Computed values

With r2SCAN+D3(BJ), we obtain for NaCl-type ScC a volume of 12.6 Å³/atom. With PBE, we obtain for ZnMg4Cd3S5Se3 (#8) a volume of 25.1 Å³/atom. Calculations on TiCo (Pm-3m) with PBEsol (remark: doubtful) yield a volume of 12.7 Å³/atom. With r²SCAN, we obtain for Sn4Cu3Au (#12) a volume of 19.7 Å³/atom.